Simulation summary

Compound	System	Theory	Remark	Result
α-cristobalite SiO₂(101) surface with a single-silanol density of 4.9 nm⁻²	reaction O-Sn(NMe2)3* + H2O + H2O → O-Sn(NMe2)2(OH)* + HNMe2 + H2O (co-reactant's ligand exchange; following O-H* + Sn(NMe2)4 → O-Sn(NMe2)3* + HNMe2; the grafted Sn is bonded to one O of the surface), in-plane supercell area 1.63 nm²	ωB97M-V//r2SCAN+rVV10 with a CCSD(T) cluster correction	r2SCAN+rVV10 missed its lab check on barriers	activation barrier relative to the adsorbed state 0.36 eV; apparent barrier referenced to separated reactants -0.78 eV; reverse barrier from the adsorbed products 0.74 eV; overall barrier height, largest energy difference between any state and a later, higher one, counting desorption 1.39 eV
Si(001) 2×1 surface without co-adsorbates	reaction Cl* + H* → HCl(g) (recombinative desorption) at facing atoms of two dimer rows (Si-Cl and Si-H), in-plane supercell area 2.36 nm²	RPBE//r2SCAN+rVV10	r2SCAN+rVV10 missed its lab check on barriers; a spin crossing wasn't calculated; a state with two lone dangling bonds may have a lower, spin-polarized form	activation energy 1.94 eV; reverse barrier from the adsorbed products 0.05 eV; overall barrier height, largest energy difference between any state and a later, higher one, counting desorption 1.94 eV